Calculated properties

[r2SCAN+rVV10 with HSE06 band edges] SrThBr6 in Pmma, Va_Sr: unpaired electron number in the q = 0 state = 0.00, unpaired electron number in the q = -1 state = 1, unpaired electron number in the q = -2 state = 0.00
[r2SCAN+rVV10] AsSe2 in C2, Va_As (q = 0), site 4c at 0.13 0 0.44, As-rich (remark: ends as Se on As's site beside a vacancy of Se): formation enthalpy = 1.47 eV
[r2SCAN+rVV10] skippenite (Bi2TeSe2) in R-3m, Va_Se (q = 0), Se-rich: unrelaxed formation energy E_f = 1.99 eV, change in total magnetic moment = 0.0 μB
[r2SCAN] 4H-BaRuO3 in P63/mmc, dilute Si solute (remark: it replaces Ru): solution energy referenced to the solute chemical potential at saturation = 1.51 eV, ΔV = -6.2 Å³ per solute atom
[r2SCAN+rVV10] ZnInGaSe4 in I-4, (100) face, top layer 2 Se, then ZnInGa: surface formation energy = 0.62 J/m²
[r2SCAN+U] Ba3Fe2O6 in I4/mmm, (101) face, top layer FeO, then O, from the bulk band edges: electron affinity = 2.43 eV
[r2SCAN+rVV10 with HSE06 band edges] Ca2Sb2S5 in P2_1/c, F_S, site 4e at 0.5 0.01 0.65, in the growth that favours it most: defect formation energy at mid-gap = 1.47 eV
[r2SCAN+rVV10] MgZn2Te3 in Cc, hole self-trapping (remark: no self-trapped carrier was found): energy gain upon self-trapping = 0.00 eV
[r2SCAN+rVV10] La6As5Se in C2/m, (10-1) face, top layer La6As5Se, then La6As5Se: La surface-atom displacement along the outward normal, referenced to the slab center = -0.10 Å, As surface-atom displacement along the outward normal, referenced to the slab center = 0.00 Å, Se surface-atom displacement along the outward normal, referenced to the slab center = 0.04 Å
[r2SCAN with HSE06 band edges] Y2Mo3O12 in Pba2, interstitial O: unpaired electron number in the q = +2 state = 0.00, unpaired electron number in the q = +1 state = 1, unpaired electron number in the q = 0 state = 0.00, unpaired electron number in the q = -2 state = 0.00
[RPA+ on HSE06's orbitals] anatase TiO2, interstitial manganese diffusion, charge state +3, unpaired electrons: 4 (remark: this method missed its lab check): activation energy for 3D migration = 1.02 eV
[r2SCAN+rVV10] La6SnP4 in Cmcm, (010) surface, ending in Sn (out of LaSn) over 2 La, La (out of LaSn) and 2 P: scalar surface stress ½ Tr f (positive if tensile) = 0.0 N/m